crystal, symmetry, theory, energy relative to the P1 structure [meV/atom]
alpha-quartz SiO2, P3221, PET-MAD-S 1.6+D3(BJ) (machine-learned potential), -69.55